CoPd2Se6 (C2/m); r2SCAN+rVV10; ε2^inter(0.5 eV) 17; ε2^inter(0.75 eV) 19; ε2^inter(1 eV) 23; ε2^inter(1.25 eV) 27; ε2^inter(1.5 eV) 21; ε2^inter(2 eV) 21
Sr4MgGa2 (R-3m); r²SCAN; ε2^inter(0.5 eV) 53; ε2^inter(0.75 eV) 30; ε2^inter(1 eV) 18; ε2^inter(1.25 eV) 14; ε2^inter(1.5 eV) 18; ε2^inter(2 eV) 14
HoNiGe (Pnma); r²SCAN; ε2^inter(0.5 eV) 36; ε2^inter(0.75 eV) 18; ε2^inter(1 eV) 13; ε2^inter(1.25 eV) 18; ε2^inter(1.5 eV) 17; ε2^inter(2 eV) 15
LaTiAsO2 (Cmcm); r²SCAN; ε2^inter(0.5 eV) 12; ε2^inter(0.75 eV) 11; ε2^inter(1 eV) 8.8; ε2^inter(1.25 eV) 6.8; ε2^inter(1.5 eV) 5.7; ε2^inter(2 eV) 6.7
TaPd5Al2 (I4/mmm); r²SCAN; ε2^inter(3 eV) 22; ε2^inter(5 eV) 7.3
Sc6InSn (P4/mmm); r²SCAN; ε2^inter(0.5 eV) 61; ε2^inter(0.75 eV) 38; ε2^inter(1 eV) 27; ε2^inter(1.25 eV) 22; ε2^inter(1.5 eV) 16; ε2^inter(2 eV) 15
TmCu2Ge2 (I4/mmm); r²SCAN; ε2^inter(0.5 eV) 20; ε2^inter(0.75 eV) 30; ε2^inter(1 eV) 31; ε2^inter(1.25 eV) 27; ε2^inter(1.5 eV) 27; ε2^inter(2 eV) 15
Hf2ZrSi (Cmcm); r²SCAN; ε2^inter(0.5 eV) 38; ε2^inter(0.75 eV) 27; ε2^inter(1 eV) 28; ε2^inter(1.25 eV) 27; ε2^inter(1.5 eV) 27; ε2^inter(2 eV) 21
La5Ag4In (P4/mmm); r²SCAN; ε2^inter(3 eV) 8.0; ε2^inter(5 eV) 4.9
Sr2Pd4AuSb3 (P-4m2); r²SCAN; ε2^inter(0.5 eV) 43; ε2^inter(0.75 eV) 26; ε2^inter(1 eV) 24; ε2^inter(1.25 eV) 15; ε2^inter(1.5 eV) 13; ε2^inter(2 eV) 12
Y2AgZn3 (Fmmm); r²SCAN; ε2^inter(0.5 eV) 69; ε2^inter(0.75 eV) 49; ε2^inter(1 eV) 24; ε2^inter(1.25 eV) 17; ε2^inter(1.5 eV) 16; ε2^inter(2 eV) 9.3
YAg2Zn (Cmcm); r²SCAN; ε2^inter(0.5 eV) 82; ε2^inter(0.75 eV) 58; ε2^inter(1 eV) 35; ε2^inter(1.25 eV) 23; ε2^inter(1.5 eV) 16; ε2^inter(2 eV) 9.2
Sc2InIrO8 (Cmmm); r²SCAN; ε2^inter(3 eV) 2.2; ε2^inter(5 eV) 1.1
La5PdIn2 (Pbam); r²SCAN; ε2^inter(3 eV) 8.3; ε2^inter(5 eV) 6.1
Hf3Co2In3 (P-62m); r²SCAN; ε2^inter(0.5 eV) 49; ε2^inter(0.75 eV) 37; ε2^inter(1 eV) 21; ε2^inter(1.25 eV) 25; ε2^inter(1.5 eV) 26; ε2^inter(2 eV) 28
La7Y (Fm-3m); r²SCAN; ε2^inter(0.5 eV) 107; ε2^inter(0.75 eV) 72; ε2^inter(1 eV) 58; ε2^inter(1.25 eV) 42; ε2^inter(1.5 eV) 30; ε2^inter(2 eV) 21
CaRh12B6 (R-3m); r²SCAN; ε2^inter(3 eV) 14; ε2^inter(5 eV) 8.1
Sc2HfAl9 (P4/mmm); r²SCAN; ε2^inter(3 eV) 20; ε2^inter(5 eV) 12
CaZrZn17 (R3m); r²SCAN; ε2^inter(3 eV) 25; ε2^inter(5 eV) 5.1
ScVGe (P4/nmm); r²SCAN; ε2^inter(3 eV) 12; ε2^inter(5 eV) 6.6
Ba2RhZn3Sn4 (P-4m2); r²SCAN; ε2^inter(3 eV) 11; ε2^inter(5 eV) 6.8
LaPd2Sb2 (P4/nmm); r²SCAN; ε2^inter(3 eV) 10; ε2^inter(5 eV) 7.8
Sr3Ir2As4 (C2/m); r²SCAN; ε2^inter(3 eV) 7.5; ε2^inter(5 eV) 6.9
white tin (elemental tin); r²SCAN; ε2^inter(3 eV) 5.6; ε2^inter(5 eV) 4.2